crystal; case; functional; remark; result
amorphous In-Zn oxide (In:Zn = 1:5); Zn atom (bonded to 4 O at 1.94 to 2.10 Å), defect-free, quenched sample 2; r2SCAN meta-GGA; "such values missed their lab check; a learned potential made the glass; the sign means little, as η is near 1"; "⁶⁷Zn C_Q -14.3 MHz; EFG asymmetry parameter η 0.98"
gaseous CH3C(O)CHCCF3; -; ωB97M-V//ωB97X-D3(BJ); not checked against measurements; adiabatic ionization energy (cation is a weakly bound complex of fragments) 7.49 eV
reaction Al(C2H5)(acac)* → Al(acac)* + C2H5* on Al/Ir-terminated IrAl(110); acac: acetylacetonate; optB88-vdW//rev-vdW-DF2; this method puts whole depositions too far uphill; reaction energy at infinite separation of the adsorbed species 0.17 eV
clean (100) surface of TiN; "reaction [C2H3O2]* + Ru(dmbd)(CO)3 → [C2H3O2]Ru(dmbd)(CO)2* + CO (Ru(dmbd)(CO)3 = tricarbonyl(2,3-dimethylbutadiene)ruthenium) at a full inhibitor layer of acetic acid (bound by AcOH → C2H3O2* + ½ H2; 5.6 per nm²), slab cell with a surface area of 1.78 nm²"; r2SCAN+rVV10; "not checked against measurements; from a constrained structure, not a true saddle"; transition-state energy relative to the separated reactants 3.78 eV
cubic Dy2O3; As at an interstitial site (As_{i}), Δμi = 0 for all elements, relative to the elemental phases; HSE06 hybrid DFT; "a lower state may be missing; an unsure finite-size correction; the guest's 4f shell is frozen; not checked against measurements"; defect formation energy at the valence band maximum (q = +5) -5.66 eV
amorphous indium gallium zinc oxide with an atomic ratio of In:Ga:Zn = 1:1:4; "O atom (neighbours Ga at 1.83 Å (which has 4 O), Ga at 1.85 Å (3 O), Zn at 1.97 Å (4 O); 2.92 Å from the defect) at an O vacancy (charge +1; the missing O was bonded to 1 In, 1 Ga and 2 Zn; nearest metals Ga at 1.8 Å, Zn at 2.0 Å, In at 2.5 Å, Zn at 2.6 Å and Ga at 3.2 Å)"; LAK on r2SCAN geometries; "a learned potential made the glass; this form is never the stable one in HSE06"; "s-orbital spin population in the atom's PAW sphere 0.003 electrons; p-projected spin density integrated over the atomic PAW sphere 0.059 electrons"
lithium–gallium neutral-atom pair in isolation; lowest potential curve found, separated-atom asymptote set to zero; scalar-relativistic CCSD(T); not checked against measurements; "pair interaction energy at an interatomic distance of 1.3 Å 6.827 eV; pair interaction energy at an interatomic distance of 1.4 Å 4.790 eV; pair interaction energy at an interatomic distance of 1.5 Å 3.308 eV; pair interaction energy at an interatomic distance of 1.6 Å 2.228 eV; pair interaction energy at an interatomic distance of 1.8 Å 0.899 eV; pair interaction energy at an interatomic distance of 2 Å 0.076 eV"
reactant complex of the gas-phase abstraction Ru(CH2CHCHCH2)(PhEt) + OH → Ru(cyclo[C(CH2CH2)CHCHCHCHCH])(CH2CHCHCH2) + H2O; "doublet; PhEt: ethylbenzene"; PBE0-D3(BJ)//ωB97X-D3(BJ); not checked against measurements; enthalpy at 298 K with respect to the infinitely separated reactants -130.1 kJ mol⁻¹
Si/Ti-terminated (131) surface of C54-type TiSi2 containing one F-on-Ti point defect 2.8 Å deep; c > b > a cell setting, F does not stay on the site when relaxed; RPBE on rescaled rev-vdW-DF2 geometries; "the same calculation in rev-vdW-DF2 missed its lab check on pure metals; a host atom moved far off its site"; substitution energy of F for Ti (F referenced to gas-phase HF minus ½ H2, Ti to solid Ti) 4.16 eV
single Br impurity on a subsurface Co site 1.9 Å deep in ferromagnetic Co(0001); -; BEEF-vdW on rescaled rev-vdW-DF2 geometries; the same calculation in rev-vdW-DF2 missed its lab check on pure metals; "energy to replace cobalt with bromine, using ferromagnetic solid cobalt and gas-phase HBr minus ½ H2 as reservoirs 3.60 eV; segregation energy relative to the equivalent site 4.0 Å below the surface (negative if this site is favored) 0.25 eV"
clean W(110); "reaction Mo(PhEt)2 → C16H19Mo* + H* (by C-H scission; Mo(PhEt)2 = bis(ethylbenzene)molybdenum) at a full inhibitor layer of butanethiol (bound by BuSH → C4H9* + S* + ½ H2; 2.7 per nm²), at a gas pressure of 10 Pa, in a 1.48 nm² simulation cell"; transition-state theory on rev-vdW-DF2//r2SCAN+rVV10; "not checked against measurements; a structure isn't fully relaxed; an unconfirmed saddle; assumes that the H is carried off; the inhibitors move aside, over an unknown barrier; with estimated vibrations"; "lg(r_net / s⁻¹) per site, competing pathways excluded, T = 150 °C -6.9; lg(r_net / s⁻¹) per site, competing pathways excluded, T = 250 °C -6.2; lg(r_net / s⁻¹) per site, competing pathways excluded, T = 350 °C -5.6"
the gas-phase dissociative ionization e⁻ + GeFBr → GeF + Br⁺ + 2 e⁻; -; PBE0-D3(BJ)//ωB97X-D3(BJ); not checked against measurements; 0 K thermochemical threshold energy 15.39 eV